Calculated properties

harmonic transition-state theory on r²SCAN+rVV10//rev-vdW-DF2 run on conversion of surface-bound (CH3)2NNH2 to surface-bound CH3N(CH2)NH2 and one H adatom on Rh(111) with acac preadsorbed at an areal density of 1.9 nm⁻², 1.57 nm² cell, acac: acetylacetonate (remark: the same calculation in rev-vdW-DF2 missed its lab check on clean surfaces' barriers; the barrier may be too high, as the path starts above the reactants' lowest state; the slab's lower magnetic state isn't used; may be too fast, as any rise to the separated fragments isn't counted) finished: log10 of the forward rate coefficient in s⁻¹ at 200 °C = 6.0, log10 of the forward rate coefficient in s⁻¹ at 300 °C = 7.3, log10 of the forward rate coefficient in s⁻¹ at 400 °C = 8.2
harmonic transition-state theory on rev-vdW-DF2 run on surface step Al(N(CH3)2)(EtCp)* → Al(EtCp)* + N(CH3)2* on the Al/Ru-terminated RuAl(110) surface (remark: this method missed its lab check on barriers; an adsorbate's ring lies on the surface, and has nearly left its metal) finished: log10 of the forward rate coefficient in s⁻¹ at 200 °C = 3.8, log10 of the forward rate coefficient in s⁻¹ at 300 °C = 5.6, log10 of the forward rate coefficient in s⁻¹ at 400 °C = 6.8
harmonic transition-state theory on optB88-vdW//rev-vdW-DF2 run on CF4* → CF3* + F* on Pt(111) (remark: the same calculation in rev-vdW-DF2 missed its lab check on barriers; the program warned about an electronic state) finished: log10 of the forward rate coefficient in s⁻¹ at 200 °C = -13.4, log10 of the forward rate coefficient in s⁻¹ at 300 °C = -8.9, log10 of the forward rate coefficient in s⁻¹ at 400 °C = -5.7, log10(k_rev/s⁻¹) at 300 °C, per site at unit coverages = -5.3, log10 of the reaction probability per gas-surface collision at 300 °C = -21.6
harmonic transition-state theory on rev-vdW-DF2 run on reaction Si3H8* → SiH3SiH2SiH2* + H* on Ru/Si-terminated CsCl-type RuSi(110) precovered with 14.4 Si per nm², cell cross-section 0.97 nm^2 (remark: this method missed its lab check on clean surfaces' barriers) finished: log10 of the forward rate coefficient in s⁻¹ at 200 °C = 5.4, log10 of the forward rate coefficient in s⁻¹ at 300 °C = 6.6, log10 of the forward rate coefficient in s⁻¹ at 400 °C = 7.4, log10 of the reaction probability per gas-surface collision at 300 °C = -5.8
harmonic transition-state theory on rev-vdW-DF2 run on reaction MoH2(EtCp)2* → MoH2(EtCp)* + (EtCp)* on Mo(110) (remark: this method missed its lab check on barriers; an adsorbate's ring lies on the surface, and has nearly left its metal; it probably has a faster way to split) finished: log10 of the forward rate coefficient in s⁻¹ at 200 °C = 8.8, log10 of the forward rate coefficient in s⁻¹ at 300 °C = 9.5, log10 of the forward rate coefficient in s⁻¹ at 400 °C = 10.0
harmonic transition-state theory on r²SCAN+rVV10//rev-vdW-DF2 run on reaction dmap* → CH3CHCH2N(CH3)CH3* + O* on Al/Cu-terminated θ-CuAl2(101), dmap: 1-dimethylamino-2-propoxide (remark: the same calculation in rev-vdW-DF2 missed its lab check on barriers; the barrier may be too low, as DFT didn't follow the whole path) finished: log10 of the forward rate coefficient in s⁻¹ at 200 °C = 4.3, log10 of the forward rate coefficient in s⁻¹ at 300 °C = 5.9, log10 of the forward rate coefficient in s⁻¹ at 400 °C = 7.0, log10(k_rev/s⁻¹) at 300 °C, per site at unit coverages = -1.6
harmonic transition-state theory on optB88-vdW//rev-vdW-DF2 run on the reaction cyclo[C(CH3)(SiH)CHCHCHCH]* → cyclo[C(CH3)(Si)CHCHCHCH]* + H* on Si-terminated ZrSi2(021) (axes c < a < b) (remark: the same calculation in rev-vdW-DF2 missed its lab check on barriers) finished: log10 of the forward rate coefficient in s⁻¹ at 200 °C = 12.0, log10 of the forward rate coefficient in s⁻¹ at 300 °C = 12.6, log10 of the forward rate coefficient in s⁻¹ at 400 °C = 13.0, log10(k_rev/s⁻¹) at 300 °C, per site at unit coverages = 5.8
harmonic transition-state theory on rev-vdW-DF2 run on H loss from adsorbed CH3CH(CH3)NC(CH3)N to give CH3C(CH3)NC(CH3)N* and H* on Al/Ni-terminated NiAl(110) with 12.8 atoms/nm² of predeposited Al, cell cross-section 0.94 nm^2 (remark: this method missed its lab check on clean surfaces' barriers; the surface itself rearranges) finished: log10 of the forward rate coefficient in s⁻¹ at 200 °C = -1.9, log10 of the forward rate coefficient in s⁻¹ at 300 °C = 0.6, log10 of the forward rate coefficient in s⁻¹ at 400 °C = 2.4, log10(k_rev/s⁻¹) at 300 °C, per site at unit coverages = 9.8
harmonic transition-state theory on r²SCAN+rVV10//rev-vdW-DF2 run on the reaction SiH2I2* → SiH2I* + I* on Si-terminated tetragonal MoSi2(112) precovered with 3.6 (Cp) per nm², 1.65 nm² cell (remark: the same calculation in rev-vdW-DF2 missed its lab check on clean surfaces' barriers; the layer rearranges into a higher form than its reference, and a lower one may exist; the search may have missed a lower arrangement of the layer) finished: log10 of the forward rate coefficient in s⁻¹ at 200 °C = 1.1, log10 of the forward rate coefficient in s⁻¹ at 300 °C = 3.1, log10 of the forward rate coefficient in s⁻¹ at 400 °C = 4.4, log10(k_rev/s⁻¹) at 300 °C, per site at unit coverages = 4.0, decadic logarithm of the reactive sticking coefficient at 300 °C in the absence of blocking by the layer = -10.3
harmonic transition-state theory on rev-vdW-DF2 run on the reaction Hf(N(CH3)2)(NH2)(Cp)* → Hf(N(CH3)2)(Cp)* + NH2* on Hf/N-terminated HfN(100) (remark: this method missed its lab check on barriers) finished: log10 of the forward rate coefficient in s⁻¹ at 200 °C = 1.6, log10 of the forward rate coefficient in s⁻¹ at 300 °C = 3.7, log10 of the forward rate coefficient in s⁻¹ at 400 °C = 5.1, log10(k_rev/s⁻¹) at 300 °C, per site at unit coverages = 7.9
harmonic transition-state theory on rev-vdW-DF2 run on the reaction (CH3)2NNH2* → N(CH3)2* + NH2* on Ru(0001) precovered with 9.8 O per nm², 1.02 nm² cell (remark: this method missed its lab check on clean surfaces' barriers; may be too fast, as any rise to the separated fragments isn't counted) finished: log10 of the forward rate coefficient in s⁻¹ at 200 °C = 7.3, log10 of the forward rate coefficient in s⁻¹ at 300 °C = 8.4, log10 of the forward rate coefficient in s⁻¹ at 400 °C = 9.2
harmonic transition-state theory on r²SCAN+rVV10//rev-vdW-DF2 run on TiCl3(ads) → TiCl2(ads) + Cl(ads) on Ti5Si3(0001) with mixed Si/Ti termination (remark: the same calculation in rev-vdW-DF2 missed its lab check on barriers; run without spin, with rev-vdW-DF2's change with spin added; the program warned about an electronic state) finished: log10 of the forward rate coefficient in s⁻¹ at 200 °C = 8.2, log10 of the forward rate coefficient in s⁻¹ at 300 °C = 8.9, log10 of the forward rate coefficient in s⁻¹ at 400 °C = 9.5, log10(k_rev/s⁻¹) at 300 °C, per site at unit coverages = 4.5
harmonic transition-state theory on RPBE//rev-vdW-DF2 run on reaction Ir(EtCp)(cod)* → Ir(cod)* + (EtCp)* on Ir(211) precovered with 7.7 NH per nm², 1.82 nm² cell, cod: 1,5-cyclooctadiene (remark: an adsorbed state may be short-lived; the saddle has no imaginary mode on a rigid slab; DFT didn't follow the whole path; may be too fast, as any rise to the separated fragments isn't counted; the reactant is unbound in this method, so this means little) finished: log10 of the forward rate coefficient in s⁻¹ at 200 °C = -6.4, log10 of the forward rate coefficient in s⁻¹ at 300 °C = -3.0, log10 of the forward rate coefficient in s⁻¹ at 400 °C = -0.6
harmonic transition-state theory on RPBE//rev-vdW-DF2 run on the reaction tmm* → CH2C(CH)CH2* + H* on Al/Cu-terminated η2-CuAl(001) (axes b < c < a), tmm: trimethylenemethane finished: log10 of the forward rate coefficient in s⁻¹ at 200 °C = -7.0, log10 of the forward rate coefficient in s⁻¹ at 300 °C = -3.5, log10 of the forward rate coefficient in s⁻¹ at 400 °C = -1.0, log10(k_rev/s⁻¹) at 300 °C, per site at unit coverages = 4.1
harmonic transition-state theory on RPBE//rev-vdW-DF2 run on the reaction Ti(N(CH3)2)3(Cp)* + H* → Ti(N(CH3)2)2(Cp)* + HN(CH3)2* on Si-terminated C54-TiSi2(111) precovered with 13.2 H per nm², 1.82 nm² cell (remark: the surface itself rearranges; the layer rearranges into a lower form than its reference; the layer has a lower arrangement that the search missed; the barrier may be too high, as the path starts above the reactants' lowest state; the layer rearranges into a higher form than its reference, and a lower one may exist; the search may have missed a lower arrangement of the layer; may include a further rebuilding of the surface; the barrier may be too low, as DFT didn't follow the whole path; a lower path may have been missed; DFT didn't follow the whole path; may be too fast, as any rise to the separated fragments isn't counted) finished: log10 of the forward rate coefficient in s⁻¹ per surface site at 200 °C, for unit coverages of the reactants = -25.1, log10 of the forward rate coefficient in s⁻¹ per surface site at 300 °C, for unit coverages of the reactants = -18.8, log10 of the forward rate coefficient in s⁻¹ per surface site at 400 °C, for unit coverages of the reactants = -14.4
harmonic transition-state theory on RPBE//rev-vdW-DF2 run on reaction Co(CH2CHCH2)(CO)3* → Co(CH2CHCH2)(CO)2* + CO* on Co/Si-terminated CoSi(100) precovered with 2.6 N(CH3)2 per nm², cell cross-section 1.56 nm^2 (remark: an adsorbed state may be short-lived; may be too fast, as any rise to the separated fragments isn't counted; the reactant is unbound in this method, so this means little) finished: log10 of the forward rate coefficient in s⁻¹ at 200 °C = 12.2, log10 of the forward rate coefficient in s⁻¹ at 300 °C = 12.4, log10 of the forward rate coefficient in s⁻¹ at 400 °C = 12.5